First-principles data

vdW-DF-C09 run on Ba2GaNbO6 (Fm-3m) finished: formation enthalpy = -3.13 eV atom⁻¹
r2SCAN run on Au2S2SiTe2Zn (C2) finished: formation enthalpy = -0.29 eV atom⁻¹
PET-OMat-S (machine-learned potential) run on Rh3Au5 (I-4m2) finished: formation enthalpy = 0.15 eV atom⁻¹
PET-OMat-S (machine-learned potential) run on Co6MnPd5 (Cmmm) finished: formation enthalpy = 0.06 eV atom⁻¹
r2SCAN run on Cu2O4Ti (Fd-3m) finished: formation enthalpy = -1.73 eV atom⁻¹
LDA run on CaMn2P2 (I4/mmm), spins ferromagnetic (remark: doubtful: it includes the strain energy of another functional's geometry) finished: formation enthalpy = -0.87 eV atom⁻¹
LDA run on Ag2Mo (Immm) (remark: doubtful: it includes the strain energy of another functional's geometry) finished: formation enthalpy = 0.62 eV atom⁻¹
SCAN run on Cd2O3Zn (P-3m1) (remark: doubtful: it includes the strain energy of another functional's geometry) finished: formation enthalpy = -1.31 eV atom⁻¹
vdW-DF-cx run on O2P2Pt (R-3m) finished: formation enthalpy = -0.16 eV atom⁻¹
r2SCAN+rVV10 run on GeMn4SiV2 (I4mm) (remark: doubtful: it includes the strain energy of another functional's geometry) finished: formation enthalpy = -0.24 eV atom⁻¹
PBEsol run on FeS4Ti2 (Fd-3m) (remark: not the ground state) finished: formation enthalpy = -1.14 eV atom⁻¹
r2SCAN+rVV10 run on Ga3B4N4P3 (R3m) finished: formation enthalpy = -0.27 eV atom⁻¹
r2SCAN run on LaPdIn (P-6m2) finished: formation enthalpy = -0.78 eV atom⁻¹
SevenNet-l3i5 (machine-learned potential) run on Ga3Mg2Pd2 (C2/m) finished: formation enthalpy = -0.55 eV atom⁻¹
r2SCAN run on ZrTi3Bi2P2 (P3m1) finished: formation enthalpy = -0.91 eV atom⁻¹
PBEsol run on AgAu3In (P-1) finished: formation enthalpy = -0.06 eV atom⁻¹
r2SCAN run on C3Mo4Ta2 (C2/m), C2/m order with 44% unlike pairs finished: formation enthalpy = -0.31 eV atom⁻¹
LDA run on CS2TaV (P3m1) (remark: doubtful: it includes the strain energy of another functional's geometry) finished: formation enthalpy = -0.97 eV atom⁻¹
r2SCAN run on AgAlSe4Ti (I-4) finished: formation enthalpy = -0.87 eV atom⁻¹
AM05 run on potassium hexafluororhenate(IV) (P-3m1) (remark: doubtful: it includes the strain energy of another functional's geometry) finished: formation enthalpy = -2.54 eV atom⁻¹
PBEsol run on F5GaZn (Immm) finished: formation enthalpy = -2.40 eV atom⁻¹
r2SCAN run on La4Li3Rh (Pmm2) finished: formation enthalpy = -0.10 eV atom⁻¹
rev-vdW-DF2 run on CdCu2Se2SiTe2 (Fmm2) (remark: doubtful: it includes the strain energy of another functional's geometry) finished: formation enthalpy = -0.22 eV atom⁻¹
HSE06 run on Ta3ZnN (Cmcm) (remark: doubtful: it includes the strain energy of another functional's geometry) finished: formation enthalpy = -0.60 eV atom⁻¹
PBEsol run on GaGeScTe4, ultrathin sheet finished: formation enthalpy = -0.47 eV atom⁻¹
PET-MAD-S 1.6 (machine-learned potential) run on cadmium silicon phosphide (I-42d) finished: formation enthalpy = -0.28 eV atom⁻¹; vs experimental value: formation enthalpy = -108.8 kJ/mol
HSE06 run on MoTi (C2/m) finished: formation enthalpy = -0.08 eV atom⁻¹
PBEsol run on Cu2PbSeTe2 (Cmc2_1) finished: formation enthalpy = -0.08 eV atom⁻¹
RPA@r2SCAN run on C5HfSi3W (P3m1) finished: formation enthalpy = 0.09 eV atom⁻¹
r2SCAN run on Cu5NiRh2 (Pmmm) finished: formation enthalpy = 0.08 eV atom⁻¹
rVV10 run on Al5AsSb4 (R-3m) (remark: doubtful: it includes the strain energy of another functional's geometry) finished: formation enthalpy = 0.05 eV atom⁻¹
PET-MAD-S 1.6 (machine-learned potential) run on Al3B3N4P2 (P3m1) (remark: doubtful: it includes the strain energy of another functional's geometry) finished: formation enthalpy = -0.63 eV atom⁻¹